DFT results

Sc on Hf's site next to a vacancy of O in HfO2 in Pca21 (charge +2, spin 1/2, on the O site with 3 Hf at a mean 2.10 Å, about C1 symmetry, nucleus: O with 3 Hf at 2.10 to 2.14 Å, 2.59 Å from the atom with the most spin) was studied in r2SCAN on HSE06 geometries (remark: the electron may be partly the host's own; in a test radical the isotropic part was over 25% off the all-electron value), where its isotropic ¹⁷O hyperfine coupling a equals -8.73 MHz and its axial ¹⁷O hyperfine coupling b (A∥ = a + 2b) equals -8.34 MHz.
Within HSE06 hybrid DFT, the complex formed by Mg incorporated on the Al sublattice and Ca incorporated on the Al sublattice in α-Al$_2$O$_3$ (charge -1, spin 1/2, about C1 symmetry, nucleus: O with 2 Al at 1.85 to 1.92 Å, 1 Mg at 1.99 Å and 1 Ca at 2.12 Å, with the most spin) is found to have an isotropic ¹⁷O hyperfine coupling a of -71.1 MHz, an axial ¹⁷O hyperfine coupling b (A∥ = a + 2b) of -81.8 MHz, a quadrupole coupling eQVzz/h of ¹⁷O of -8.42 MHz, a field-gradient asymmetry η of 0.57, a net spin on the atom (in its Voronoi cell) of 0.497 electrons and a net s spin on the atom (in its PAW sphere) of 0.012 electrons.